Simulation summary

compound & symmetry & system & functional & result \\
\hline
Pb$_3$Te$_4$ & R$\bar{3}$m, no. 166 & - & r2SCAN+rVV10 & density 7.92 g/cm³; energy above competing phases 132 meV/atom; cohesive energy 3.05 eV/atom; states at Fermi level 0.59 per eV per atom \\
KN5 & Cmcm & (310) surface & r2SCAN & surface energy 0.01 J/m2 \\
alpha-PTa$_3$ & - & (210) slab & r2SCAN & work function 3.64 eV \\
O$_{13}$Ti$_8$ & P$\bar{1}$, no. 2 & - & Slack's formula on r2SCAN+U+rVV10's elastic constants & lattice thermal conductivity at 300 K by Slack's formula 3.08 W/(m K) \\